FeO2 (P4_2nm), +1.6% uniaxial strain along [100]
functional: HSE06
calculated energy gap: 1.28 eV

ScZrIr2 (Cmmm)
functional: WC
calculated energy gap: 0.00 eV

NiPtCu8 (P4/m)
functional: HSE06
calculated energy gap: 0.00 eV

BaLuPd2P2 (C2/m)
functional: HSE06
calculated energy gap: 0.00 eV

Pd2AuZn3 (P4/mmm)
functional: WC
calculated energy gap: 0.00 eV

Li2MgZnSb2 (P-4m2)
functional: HSE06
calculated energy gap: 1.53 eV

Ba3PtO4 (I4/mmm)
functional: evGW0@r2SCAN
calculated energy gap: 2.88 eV

K2NiF4-type Ba2ZrO4
functional: Hartree-Fock
calculated energy gap: 12.61 eV

PbCdSn2Se4 (Pmmm), +1.12% shear strain between [100] and [010]
functional: sX-LDA
calculated energy gap: 0.00 eV

Au3Ag2In (P-6m2), +1.5% shear strain between [11-20] and [0001]
functional: HSE06
calculated energy gap: 0.00 eV

GaAl3BP5 (R3m), +1% biaxial strain in the (0001) plane
functional: DD-PBE0
calculated energy gap: 1.53 eV

MnZn3Se4 (P-43m)
functional: HSE06
calculated energy gap: 2.09 eV

CdSnSSe (R-3m)
functional: r²SCAN
calculated energy gap: 0.30 eV

γ-InSe (R3m), -3% uniaxial strain along [1-100], other dimensions held
functional: DD-RSH-CAM
calculated energy gap: 1.72 eV
experiment: unstrained InSe (γ, R3m): band gap 1.29 eV

Sr2ScO3Cl (P4/nmm)
functional: r2SCANh
calculated energy gap: 5.40 eV

InAl3P4 (P-4m2)
functional: GLLB-SC
calculated energy gap: 2.70 eV